We ran rev-vdW-DF2 on cubic CsTaO3 and found that its average electron effective mass is 0.39 m0.
When tetragonal WAs (P4/nmm, #129) (on the lattice of WSi) is calculated with r2SCAN meta-GGA, the average nearest-neighbour interatomic distance is 2.492 Å and the As-site bond length averaged over the 14 nearest neighbours is 2.802 Å.
When monoclinic ZrPt2Se5Te (Cm, #8) is calculated with HSE06 hybrid DFT (remark: doubtful: it includes the strain energy of another functional's geometry), the ΔHf is -0.7 eV atom⁻¹.
When rhombohedral Si2C3 (R3m, #160) is calculated with GFN1-xTB (tight binding) (remark: doubtful: it relaxed to a cell whose proportions differ from the given one's by over 8%), the density of electronic states g(E) within roughly 0.2 eV on either side of the Fermi level is 0.113 states/eV per atom.
When orthorhombic InGa3Al2N6 (C222, #21) (-2% biaxial strain in the (001) plane) is calculated with PET-OMAD-S (machine-learned potential), the strain energy per atom is 7.161 meV/atom and the half-trace of the in-plane stress tensor (compression negative) is -5.008 GPa.
When trigonal In3Se2S (P3m1, #156) is calculated with rev-vdW-DF2, the cell volume per atom is 29 Å3/atom.
When Ba2CdSb2 (Cmc21) is calculated with r2SCAN meta-GGA, the orientationally averaged effective hole mass (harmonic average) is 0.278 m0.
We ran GGA-PBEsol on tetragonal URh2Ge2 (I4/mmm, #139) (+0.8% uniaxial strain along [100]) and found that its cell parameter along the c axis is 10.33 Å, its ρ_calc is 11.59 g/cm3, its average nearest-neighbour interatomic distance is 2.568 Å, its smallest first-neighbour distance of rhodium is 2.437 Å, its d_max from Rh to its first coordination shell is 2.444 Å and its mean transverse strain ε_trans is -0.301 %. Experiment gives unstrained URh2Ge2 (ThCr2Si2 type, I4/mmm) a = 4.155, c = 9.771 Å (polycrystal).
When rhombohedral MgSc2ZrO6 (R3, #146) is calculated with MACE-MPA-0 (machine-learned potential), the c44 is 73.55 GPa, the VRH Poisson's ratio is 0.289, the polycrystalline longitudinal sound velocity is 7.810 km s⁻¹, the polycrystalline transverse sound velocity is 4.254 km s⁻¹ and the θD^el is 616.0 K.
We ran HSE06 hybrid DFT on tetragonal Hg2CdTe3 (I4/mmm, #139) and found that its cell volume per atom is 28 Å3/atom.
We ran HSE06 hybrid DFT on monoclinic RuPd3Ir2Si3 (Cm, #8) (remark: doubtful: it includes the strain energy of another functional's geometry) and found that its ΔHf is -0.6 eV atom⁻¹.
When orthorhombic K2Li4SbAs (Pmm2, #25) (+0.75% biaxial strain in the (001) plane) is calculated with r2SCAN meta-GGA, the cell volume per atom is 26 Å3/atom.
When tetragonal NiAl4 (I4/m, #87) (+2.4% biaxial strain in the (001) plane) is calculated with r2SCAN meta-GGA, the (001) out-of-plane strain is -2.404 %.
We ran MACE-MPA-0+D3(BJ) (machine-learned potential) on trigonal Pt3SSe5 (P31m, #157) (remark: doubtful: it relaxed to a cell whose proportions differ from the given one's by over 8%) and found that its bulk modulus B0 is 69 GPa.
When cubic Cs2InCrBr6 (Fm-3m, #225) is calculated with PET-OMat-S (machine-learned potential) (remark: not the ground state; without LO-TO splitting), the highest optical phonon frequency at Γ is 223 1/cm.
We ran GGA-PBEsol on AgAlSe2O8 (C2/m) (at 6 GPa) (remark: doubtful) and found that its orientationally averaged effective hole mass (harmonic average) is 1.883 m0.